{"formula": "MoS₂", "case": "two-dimensional crystal, +0.8% in-plane uniaxial strain perpendicular to the shortest lattice vector", "xc": "REBO (force field)", "total energy per atom referenced to zero strain [meV atom⁻¹]": 0.811, "uniaxial membrane stress (negative in compression) [N/m]": 1.121}
{"formula": "GaAl₂P₃", "sg": "Cm, #8", "case": "under uniaxial strain of +4.5% in the [001] direction, other dimensions fixed", "xc": "GFN1-xTB (tight binding)", "total energy per atom referenced to zero strain [meV atom⁻¹]": 18.21, "σ_uniaxial (tensile > 0) [GPa]": 5.664}
{"formula": "AlOCl", "sg": "Pmmn", "case": "-2% uniaxial strain along [100]", "xc": "r2SCAN+rVV10", "total energy per atom referenced to zero strain [meV atom⁻¹]": 4.062, "σ_uniaxial (tensile > 0) [GPa]": -4.339}
{"formula": "β-NaS", "sg": "P6₃/mmc, #194", "case": "under biaxial strain of +3% in the (11-20) plane", "xc": "PBEsol", "total energy per atom referenced to zero strain [meV atom⁻¹]": 4.697, "direction-averaged in-plane stress σ_ip (positive for tension) [GPa]": 1.375}
{"formula": "Cd₂HgZnSe₄", "sg": "Cm, #8", "case": "(001) in-plane biaxial strain of +2%, no out-of-plane cell relaxation", "xc": "Stillinger-Weber (force field)", "total energy per atom referenced to zero strain [meV atom⁻¹]": 8.409, "direction-averaged in-plane stress σ_ip (positive for tension) [GPa]": 2.471}
{"formula": "InAlO₃", "sg": "R32, #155", "case": "under biaxial strain of -1% in the (10-10) plane", "xc": "PBEsol", "total energy per atom referenced to zero strain [meV atom⁻¹]": 2.491, "direction-averaged in-plane stress σ_ip (positive for tension) [GPa]": -3.401}
{"formula": "wurtzite BP", "sg": "P63mc", "case": "+2% biaxial strain in the (0001) plane", "xc": "PET-OMat-S+D3(BJ) (machine-learned potential)", "total energy per atom referenced to zero strain [meV atom⁻¹]": 12.71, "direction-averaged in-plane stress σ_ip (positive for tension) [GPa]": 8.579}
{"formula": "trigonal Se", "sg": "P3₂21, #154", "case": "sheared by +2.25% between the [1-100] and [0001] axes", "xc": "LDA", "total energy per atom referenced to zero strain [meV atom⁻¹]": 1.687, "shear stress τ [GPa]": 1.023}
{"formula": "rock-salt TiN", "sg": "Fm-3m", "case": "-3.6% uniaxial strain along [111]", "xc": "GFN1-xTB (tight binding)", "total energy per atom referenced to zero strain [meV atom⁻¹]": 10.15, "σ_uniaxial (tensile > 0) [GPa]": -10.16}
{"formula": "InN", "sg": "F-43m", "case": "-3% biaxial strain in the (001) plane, other dimensions held", "xc": "LDA", "total energy per atom referenced to zero strain [meV atom⁻¹]": 29.52, "direction-averaged in-plane stress σ_ip (positive for tension) [GPa]": -10.67}
{"formula": "SiO₂", "sg": "P6₂22, #180", "case": "under uniaxial strain of +1% in the [0001] direction, other dimensions fixed", "xc": "Vashishta (force field)", "total energy per atom referenced to zero strain [meV atom⁻¹]": 0.335, "σ_uniaxial (tensile > 0) [GPa]": 0.805}
{"formula": "FeCrSiGe", "sg": "P2₁, #4", "case": "under biaxial strain of +0.5% in the (100) plane", "xc": "MACE-MPA-0 (machine-learned potential)", "total energy per atom referenced to zero strain [meV atom⁻¹]": 0.499, "direction-averaged in-plane stress σ_ip (positive for tension) [GPa]": 1.267}